Crystal	Theory	Remark	Form. energy [eV atom⁻¹]
non-crystalline 90.7SiO2-9.3La2O3 (mol%)	r2SCAN	a learned potential made the glass	-3.04
Ge$_{0.24}$As$_{0.24}$Se$_{0.078}$S$_{0.442}$ glass	r2SCAN+D3	a learned potential made the glass	-0.150
Si$_{0.63}$Ta$_{0.3}$Ti$_{0.07}$O$_{2.15}$ glass	r2SCAN	a learned potential made the glass	-2.941
amorphous Ge14As11Si10Se65	r2SCAN+D3	a learned potential made the glass	-0.212
As$_{0.24}$Te$_{0.76}$ glass	r2SCAN+D3	a learned potential made the glass	0.121
Al$_{0.7}$Ta$_{0.21}$Si$_{0.09}$O$_{1.755}$ glass	r2SCAN	a learned potential made the glass	-3.061
As$_{0.44}$Se$_{0.56}$ glass	r2SCAN+D3	a learned potential made the glass	-0.0279
As$_{0.41}$Sb$_{0.18}$Te$_{0.41}$ glass	r2SCAN+D3	a learned potential made the glass	0.0757
Ge$_{0.11}$As$_{0.42}$Se$_{0.47}$ glass	r2SCAN+D3	a learned potential made the glass	-0.0408
amorphous Ge24Ga15Se52.5S8.5	r2SCAN+D3	a learned potential made the glass	-0.347
amorphous Ge37Ga9Se54	r2SCAN+D3	a learned potential made the glass	-0.238
Ge$_{0.28}$As$_{0.18}$Se$_{0.54}$ glass	r2SCAN+D3	a learned potential made the glass	-0.118